Computed values

Formula	Case	Method	Remark	Result
dehydrated a-SiO$_2$ (strained, exposed Si sites, 1.4 free OH nm⁻²)	C atom (bonded to H, N and C, and to Si of the surface) of intact adsorbed pyrrole, coverage 0.69 per nm²	PBEsol ΔSCF on r2SCAN+rVV10 geometries	its lab check passed, but had no case like this; one small patch, and a learned potential made the glass; the surface is metastable, as it has a lower form	C 1s XPS binding energy referred to the vacuum level of the surface before adsorption and calibrated to a single measured peak 292.15 eV
Ru(0001) with one hcp-bound O atom per four top-layer Ru atoms (2×2 periodicity)	C atom (in C14H17Ru; bonded to H, 2 C and Ru; one of 7 alike) of the adsorbed product of the step Ru(EtCp)2 → C14H17Ru* + H* (Ru(EtCp)2 dissociates at a C-H bond of an ethyl's CH3), coverage 0.99 per nm²	r2SCAN ΔSCF on r2SCAN+rVV10 geometries	its lab check passed, but had no case like this; the product may have lower forms	C 1s XPS peak position on a Fermi-referenced binding-energy scale calibrated with one measured line 284.34 eV
OH-terminated amorphous Al$_2$O$_3$ (7.2 OH nm⁻²)	C atom (bonded to H and 2 C; one of 5 alike) of intact adsorbed aniline, coverage 0.90 per nm²	PBEsol ΔSCF on r2SCAN+rVV10 geometries	one small patch, and a learned potential made the glass; the surface is metastable, as it has a lower form	C 1s XPS binding energy referred to the vacuum level of the surface before adsorption and calibrated to a single measured peak 290.20 eV
Mo(110)-(2×1)-O (θ = 1/2, 3-fold hollow sites)	C atom (bonded to 3 H and C; 2.5 Å above the adsorbate-free surface's top heavy atom; one of 2 alike) of intact adsorbed AlEt3, coverage 0.89 per nm²	PBEsol ΔSCF on r2SCAN+rVV10 geometries	its lab check passed, but had no case like this; at best metastable, as a reacted form is lower	C 1s XPS peak position on a Fermi-referenced binding-energy scale calibrated with one measured line 284.24 eV
bare Co(0001)	C atom (in C2H5; bonded to 3 H and C) of reacted GaEt3 (split into C4H10Ga (on Co) and C2H5 (on Co)), coverage 1.19 per nm²	RPBE ΔSCF on r2SCAN+rVV10 geometries	its lab check passed, but had no case like this; other products may be lower	C 1s XPS peak position on a Fermi-referenced binding-energy scale calibrated with one measured line 284.44 eV
bare Rh(111)	C atom (in CH; bonded to H, and to 3 Rh of the surface) of reacted CH2 (split into CH (on Rh) and H (on Rh)), coverage 1.01 per nm²	r2SCAN ΔSCF on r2SCAN+rVV10 geometries	other products may be lower	C 1s XPS peak position on a Fermi-referenced binding-energy scale calibrated with one measured line 283.36 eV
clean (001) face of HfO$_2$ in the monoclinic phase	C atom (in C2H6Al; bonded to 3 H and Al, and to Hf of the surface) of reacted AlMe3 (split into C2H6Al (on Hf and O) and CH3 (on Hf)), coverage 0.95 per nm²	r2SCAN ΔSCF on r2SCAN+rVV10 geometries	its lab check passed, but had no case like this; the surface is metastable, as it has a lower form; other products may be lower	C 1s XPS binding energy referred to the vacuum level of the surface before adsorption and calibrated to a single measured peak 289.07 eV
gaseous bis(tert-butylimido)bis(dimethylamido)tungsten (W(NtBu)2(NMe2)2)	C atom (bonded to 3 H and N; one of 4 alike), isolated molecule	PBEsol ΔSCF on r2SCAN+rVV10 geometries	its lab check passed, but lacked some of these elements	vacuum-referenced C 1s core-level binding energy calibrated against one experimental peak 290.83 eV; ΔE$_B$(C 1s) relative to C bound to 4 H in CH$_4$(g) -0.01 eV
(0001)-oriented β-Si$_3$N$_4$ with surface concentrations of 6.0 × 10¹⁴ NH$_2$/cm² and 6.0 × 10¹⁴ NH/cm²	C atom (in C9H24HfN3; bonded to 3 H and N; C-N 1.46 Å; one of 2 alike) of the adsorbed product of the step N-H* + Hf(NEtMe)4 → N-Hf(NEtMe)3* + HNEtMe, coverage 0.67 per nm²	r2SCAN ΔSCF on r2SCAN+rVV10 geometries	its lab check passed, but had no case like this; the product may have lower forms	C 1s XPS binding energy referred to the vacuum level of the surface before adsorption and calibrated to a single measured peak 289.16 eV
bare RuAl (110) substrate	C atom (in C2H5Zn; bonded to 3 H and C) of reacted ZnEt2 (split into C2H5Zn (on Ru) and C2H5 (on Ru)), coverage 1.00 per nm²	r2SCAN ΔSCF on r2SCAN+rVV10 geometries	its lab check passed, but had no case like this; other products may be lower; a charge-transfer final state, so the main line may lie higher	C 1s XPS peak position on a Fermi-referenced binding-energy scale calibrated with one measured line 284.38 eV
Si(100)-(2×1):F with F–Si–Si–F dimers	C atom (in C3H9Si; bonded to 3 H and Si; one of 3 alike) of reacted SiHMe3 (split into C3H9FSi (with F from the slab, with no bond to the surface) and H (on Si)), coverage 0.85 per nm²	HSE06 ΔSCF on r2SCAN+rVV10 geometries	its lab check passed, but had no case like this; other products may be lower	C 1s XPS binding energy referred to the vacuum level of the surface before adsorption and calibrated to a single measured peak 290.07 eV
bare TiN (100) substrate	C atom (bonded to 3 H and C; one of 3 alike) of intact adsorbed NEt3, coverage 0.86 per nm²	RPBE ΔSCF on r2SCAN+rVV10 geometries	its lab check passed, but had no case like this; the hole is probably overscreened in this small cell	C 1s XPS peak position on a Fermi-referenced binding-energy scale calibrated with one measured line 286.22 eV
bare NiAl (110) substrate	C atom (bonded to 3 H and O) of intact adsorbed MeOH, coverage 1.08 per nm²	r2SCAN ΔSCF on r2SCAN+rVV10 geometries	its lab check passed, but had no case like this	C 1s XPS peak position on a Fermi-referenced binding-energy scale calibrated with one measured line 286.89 eV
gaseous benzaldehyde	C atom (bonded to H and 2 C; C-C 1.38 to 1.40 Å; one of 2 alike), isolated molecule	RPBE ΔSCF on r2SCAN+rVV10 geometries	-	vacuum-referenced C 1s core-level binding energy calibrated against one experimental peak 290.52 eV; ΔE$_B$(C 1s) relative to C bound to 4 H in CH$_4$(g) -0.32 eV